First-principles data

Crystal; Symmetry; Case; Functional; Remark; Result
CaSi2; R-3m; interstitial Si; PBEsol; the same calculation in r2SCAN missed its lab check on diffusion in compounds; "in-plane migration energy Em (⊥ c) 0.09 eV; activation energy for diffusion in the basal plane (formation + migration), stoichiometric crystal at 300 °C 1.83 eV"
4H-silicon carbide; -; Na_Si, Wyckoff 2a site, 4-fold coordinated by C, mean neighbour distance 1.88 Å; r2SCAN; "the spin is unsure; this charge state isn't settled"; Na local moment for q = +1 (PAW sphere) 0.04 μB
bixbyite In2O3; Ia-3; N on O's site next to Si on In's site, charge +1, spin 1/2, on the In site with 6 O at a mean 2.19 Å, about C1 symmetry, nucleus: N with 3 In at 2.08 to 2.14 Å, part of the defect and with the most spin; PBEsol on HSE06 geometries; this charge is never the stable one; "¹⁴N isotropic hyperfine coupling constant 24.6 MHz; axial part b of the ¹⁴N hyperfine interaction (A∥ = a_iso + 2b) 37.0 MHz; ¹⁴N NQCC 3.80 MHz; spin density integrated over the atom's Voronoi cell 0.841 electrons"
rutile SnO2; P42/mnm; As migration by the interstitial mechanism, path: the lowest for long-range travel, charge +3; PBEsol; "depends on the cell's size; a rival form or path lies close; not checked against measurements"; "ΔP_min, lowest principal value of the transition-state elastic dipole tensor less the orientational average of the ground-state one (P > 0 for expansion) -19.6 eV; intermediate principal value of the saddle-point elastic dipole tensor relative to the orientation-averaged ground state (positive = expansive) 8.8 eV; ΔP_max, largest principal elastic dipole of the transition state after subtracting the orientation-averaged ground-state dipole (positive for dilatation of the crystal) 18.4 eV"
clean Co(0001) surface; -; "surface Co atom (bonded to H and 9 Co, and to C of the adsorbate; 0.1 Å above the adsorbate-free surface's top heavy atom) beside reacted RuCp2 (split into C10H9Ru (on Co) and H (on Co)), surface concentration Γ = 1.19 nm⁻²"; r2SCAN on r2SCAN+rVV10 geometries; other products may be lower; "net Bader charge of the cobalt atom in the ground state 0.21 e; QTAIM charge of Co in the presence of the core hole, including the hole's charge 0.06 e; ground-state spin moment on the cobalt atom 1.82 μB; Co local magnetic moment (spin part, with core hole) 0.42 μB"
interstitial H near the SiO2/4H-SiC interfaces on both polar faces; -; 4.1 Å into the amorphous SiO2 from interface 2, the C face, (000-1), of 4H-SiC against SiO2, bonded to 1 O at charge +1, bonded to 1 Si at charge -1; r2SCAN; "one site in one model; the same calculation in HSE06 missed its lab check"; E(+1/-1) − EV in terms of the 4H-SiC valence band edge 2.12 eV
Mo(NMe2)4 adsorbed on amorphous HfO2 with 6.7 OH per nm²; -; molecular adsorption, coverage 0.84 nm⁻²; r2SCAN+rVV10; "not checked against measurements; a lower magnetic state wasn't used; one small patch, and a learned potential made the glass; at best metastable, as a reacted form is lower in r2SCAN+rVV10"; adsorbate binding energy Eb (more negative = stronger binding) -1.48 eV
Si40O40N18C10H14 model of amorphous SiOCN with 11 at.% hydrogen; -; reaction Si-N + H2O → Si-OH + H-N of one molecule with one Si-N bond, one representative 1.72 Å bond, attacked Si coordinated by 2 O and 2 N, leaving N by 3 Si at 122° and 127° to that bond; transition-state theory on r2SCAN+rVV10; "not checked against measurements; the glass is a bond-switching model; the attacked bond doesn't fully break; no tunnelling or back reaction"; log10(A/s⁻¹) at 900 °C (ZPE term included in A) 12.5
fluorinated monoclinic ZrO2(-111), with 18.0 F per nm²; -; reaction Zr* + 4 F* + 2 PMe3(g) → Zr vacancy + ZrF4(PMe3)2(g) at a top Zr atom (originally bonded to already come out onto the surface, 6.4 Å from its site, and has 6 F), in a rebuilt form of the surface, 1.33 nm² cell; rev-vdW-DF2//r2SCAN+rVV10; "not checked against measurements; the surface has many rebuilt forms, and lower ones may exist; the surface is metastable, as it has a lower form"; overall reaction energy per atom removed 0.60 eV
OH-terminated m-ZrO2(-111) (4.5 bridging OH nm⁻²); -; "surface Zr atom (bonded to 6 O, and to S of the adsorbate; 1.7 Å below the adsorbate-free surface's top heavy atom) beside reacted EtSH (split into C2H5S (on Zr) and H (on O)), surface concentration Γ = 0.75 nm⁻²"; r2SCAN ΔSCF on r2SCAN+rVV10 geometries; "its lab check passed, but had no case like this; its calibration, in a metal, may not carry over; other products may be lower; less sure for a transition metal in a compound"; Zr 3d5/2 core ionization energy (relative to the vacuum level of the surface with no adsorbate, calibrated using one experimental peak) 185.89 eV
monoclinic gallium(III) oxide; -; Hf_Ga, lowest-energy structure taken separately for each charge; DD-r2SCAN; not checked against measurements; "charge-state +1 relaxation volume, Fermi level pinned to the valence band edge 8.1 Å3; charge-state +1 relaxation volume, Fermi level pinned to the conduction band edge 15.2 Å3; change in formation energy per unit tensile biaxial strain in the (001) plane for charge state +1 with the Fermi level at the valence band maximum -132 meV/%; dE^f/dε under [100] uniaxial tension, charge state +1, EF = EV -24 meV/%"
tantalum nitride; P-62m; F_i, lowest-energy site, F coordinated by 4 Ta and 6 N, F from HF with H2 as by-product; r2SCAN; not checked against measurements; "solution energy without ZPE correction 1.67 eV; solution energy E_sol including zero-point energy 1.65 eV"
antiferroelectric PZO; -; Ca_Pb, Wyckoff 4h site, 8 O neighbours at 2.73 Å on average, chemical potentials of the pure elements; r2SCAN with HSE06 band edges; not checked against measurements; "defect formation energy E^f for a mid-gap Fermi level -4.08 eV; favored charge state for the Fermi level at the gap center 0.00 e"
interfacial H in the Mo(110)/Si3N4(0001) coincidence interface (beta polymorph of Si3N4); -; solute coverage 1 atom per 1.05 nm², 15:2 coincidence cell, 19.5° rotation, Si3N4 strained 3.6% and 1.5%; r2SCAN; "not checked against measurements; an idealized interface, with no sites tried inside the Si3N4; the fracture surfaces are metastable; may not be fully relaxed; includes a transfer of charge that parted faces wouldn't have"; E_seg,FS (interstitial site in bulk Mo, solute on the Si3N4 fracture surface, negative if favourable) -2.28 eV
Al(CH3CH(CH2)CH3)2Cp adsorbed on Al/Sc-terminated Al3Sc(111); -; -; rev-vdW-DF2; -; "shortest aluminum-aluminum bond from adsorbate to surface 2.80 Å; shortest Al-Sc distance (adsorbate Al, surface Sc) 3.01 Å; shortest C-Sc distance (adsorbate C, surface Sc) 2.54 Å; shortest H-Sc distance (adsorbate H, surface Sc) 2.19 Å; longest Al-C bond length in the adsorbate 2.21 Å; longest C-C bond length in the adsorbate 1.55 Å"
Cu vacancy in the (110) surface of fcc Cu; -; ideal bulk termination; RPBE; the same calculation in r2SCAN missed its lab check on pure metals' adatoms; "Em∥, migration barrier in the [-110] direction 0.53 eV; diffusion activation energy EA ∥ [-110] (formation plus migration) 0.80 eV; barrier height for migration crosswise to [-110] 0.78 eV; activation energy for diffusion perpendicular to [-110] (sum of formation and migration energies) 1.05 eV"
bare C54-TiSi2(001); -; "surface Ti atom (bonded to 7 Si, and to O of the adsorbate; 0.1 Å below the adsorbate-free surface's top heavy atom) beside reacted NO (split into N (on Si and Ti) and O (on Si and Ti)), coverage 0.64 per nm²"; r2SCAN+rVV10; "the thin slab distorts; the surface is metastable, as it has a lower form; other products may be lower"; "shortest Ti–Si bond 2.51 Å; longest Ti–Si bond length 2.82 Å; r(Ti_surf–O_ads) 2.19 Å"
the gas-phase dissociation TiCl4(OMe2) → TiCl3(OMe2) + Cl; -; -; ωB97M-V//ωB97X-D3(BJ); not checked against measurements; D_0 2.83 eV
pre-reaction complex for the gas-phase abstraction reaction TaBr5 + SiH3 → TaBr4 + SiH3Br; -; S = 1/2; ωB97X-D3(BJ); -; "Ta–Br distance (bond broken in the reaction) 2.48 Å; Mayer bond order of the Ta–Br bond broken in the reaction 1.08; separation of the silicon and bromine atoms between which the reaction forms a bond 3.33 Å; bond order (Mayer) of the Si–Br bond formed on going from reactants to products 0.07"
free pair of neutral beryllium and calcium atoms; -; classical trajectories on the repulsive branch of the lowest potential curve found, Be impinging on stationary Ca, laboratory impact energy; scalar-relativistic r2SCAN; not checked against measurements; "Sn at 122 eV 71.2 eV Å²; Sn at 367 eV 102 eV Å²; Sn at 1225 eV 130 eV Å²; Sn at 3675 eV 141 eV Å²"
Ge(100)-(2×1), with one F on each dimer atom; -; etch step (*Ge)2(*GeF)GeF + HF(g) → (*Ge)2GeF2 + *GeHF (HF breaking the Ge-Ge dimer bond), 1.28 nm² cell; r2SCAN+rVV10; -; "out-of-plane dipole change per cell at the transition state (relative to the surface before reaction, positive outwards) 0.26 e Å; charge q on the reacting F at the TS geometry by Hirshfeld partitioning -0.07 e; charge q on the reacting H at the TS geometry by Hirshfeld partitioning 0.16 e; change in outward dipole moment per cell from the initial surface to the adsorbed products 0.21 e Å"
molybdenum disilicide; I4/mmm; vanadium substituting for molybdenum; r2SCAN; not checked against measurements; "formation energy relative to the most stable V site in the extreme Mo-rich limit, where a native defect has zero formation energy 1.86 eV; formation energy relative to the most stable V site in the extreme Si-rich limit, where a native defect has zero formation energy 0.00 eV; formation energy above that of the most favorable V site, for chemical potentials at the middle of their allowed range 0.00 eV"
gaseous SiMe2(NMe2); -; name: (dimethylamido)dimethylsilicon; ωB97M-V//ωB97X-D3(BJ); not checked against measurements; "IE_v 6.34 eV; ionization energy (adiabatic) 5.31 eV; vertical electron affinity EA_v 0.20 eV; EA (adiabatic) 0.91 eV; VDE (anion) 1.66 eV"
amorphous InGaZnO4 (cooled at 3 K/ps); -; "Zn atom (neighbours O at 1.92, 1.93, 2.06 and 2.18 Å; nearest metal Zn at 2.86 Å; 2.28 Å from the defect) at an O vacancy (charge +2; the missing O was bonded to 1 In, 1 Ga and 2 Zn; nearest metals Zn at 2.1 Å, In at 2.2 Å, Zn at 2.3 Å, Ga at 2.6 Å and Ga at 3.6 Å)"; HSE06 ΔSCF on r2SCAN geometries; "not checked against measurements; a learned potential made the glass; includes a lasting rearrangement of the glass; without the cell's charged background, about 0.2 eV higher per unit of positive charge"; Zn 2p binding energy relative to the average for zinc in the defect-free film 0.65 eV